DFT results

DFT (r2SCAN) gives Bi6GaNb3O18 [P1] a computed band gap E_g of 2.84 eV.
r2SCAN+U gives NiRhO4 [I41md] a ρλ product along the least favorable axis of 35.5 ×10⁻¹⁶ Ω m² and a spin polarisation of the current of 25 %.
DFT (r2SCAN) gives YIrZn2 [Pnma] an interband imaginary permittivity ε″ at 0.5 eV of 68, an interband imaginary permittivity ε″ at 0.75 eV of 37, an interband imaginary permittivity ε″ at 1 eV of 27, an interband imaginary permittivity ε″ at 1.25 eV of 24, an interband imaginary permittivity ε″ at 1.5 eV of 23 and an interband imaginary permittivity ε″ at 2 eV of 17.
DFT (r2SCAN) predicts that Hf4C2Se [R-3m] has an average atomic basin volume of hafnium from Bader analysis of 15.3 Å3, an average atomic basin volume of carbon from Bader analysis of 14.5 Å3 and an average atomic basin volume of selenium from Bader analysis of 22.9 Å3.